{"compound": "La6PtAu2N", "space_group": "P2_1/c", "method": "DFT-r2SCAN", "field gradient Vzz (Au) [×10²¹ V/m²]": -15.2, "field gradient's asymmetry (Au)": 0.96, "quadrupole coupling size (Au) [MHz]": 202, "highest NQR line (Au) [MHz]": 115}
{"compound": "NiRh6Pt", "space_group": "P4/mmm", "method": "DFT-r2SCAN", "field gradient Vzz (Pt) [×10²¹ V/m²]": -1.09, "field gradient's asymmetry (Pt)": 0.00}
{"compound": "Hg2GeSiP4", "space_group": "I-4", "method": "DFT-r2SCAN", "field gradient Vzz (Si) [×10²¹ V/m²]": -0.039}
{"compound": "Pd4CuAu4", "space_group": "I4/mmm", "method": "DFT-r2SCAN", "field gradient Vzz (Au) [×10²¹ V/m²]": -4.91, "field gradient's asymmetry (Au)": 0.10}
{"compound": "KSrHgI5", "space_group": "C2/c", "method": "r2SCAN+rVV10", "field gradient Vzz (Hg) [×10²¹ V/m²]": -7.11, "field gradient's asymmetry (Hg)": 0.15, "quadrupole coupling size (Hg) [MHz]": 66.5, "highest NQR line (Hg) [MHz]": 33.4}
{"compound": "Ba6Rh2PtAu", "space_group": "R3", "method": "DFT-r2SCAN", "field gradient Vzz (Pt) [×10²¹ V/m²]": -7.72, "field gradient's asymmetry (Pt)": 0.00, "field gradient Vzz (Au) [×10²¹ V/m²]": -11.8, "field gradient's asymmetry (Au)": 0.00, "quadrupole coupling size (Au) [MHz]": 156, "highest NQR line (Au) [MHz]": 78.2}
{"compound": "Mg2NiAu", "space_group": "P4/mmm", "method": "DFT-r2SCAN", "field gradient Vzz (Au) [×10²¹ V/m²]": -5.40}
{"compound": "Ca2YIrO6", "space_group": "P21/c", "method": "DFT-r2SCAN", "field gradient Vzz (Ir) [×10²¹ V/m²]": 16.5, "field gradient's asymmetry (Ir)": 0.45, "quadrupole coupling size (Ir) [MHz]": 325, "highest NQR line (Ir) [MHz]": 168}